First-principles data

| formula | system | functional | remark | band centre of the lowest spin-minority Ta d band within the conduction band, measured from the valence band maximum [eV] | E_min(Ta d, minority spin, CB) − E_VBM [eV] | E_top − E_VBM of the lowest minority-spin Ta d resonance in the conduction band [eV] | filling fraction of the lowest-lying minority-spin Ta d state in the conduction band [%] | share on Ta of the lowest minority-spin Ta d level in the conduction band [%] |
|---|---|---|---|---|---|---|---|---|
| HfS2, P-3m1 phase, with 11.1% of Hf replaced by Ta (1.7 × 10^21 cm^-3) | bulk layered host at its undoped r2SCAN+rVV10 lattice constants, regularly spaced neutral dopants, without spin-orbit effects | HSE06 on r2SCAN+rVV10 geometries | not checked against measurements; its carriers are neither clearly free nor bound | 2.57 | 2.53 | 2.62 | 0.0 | 44 |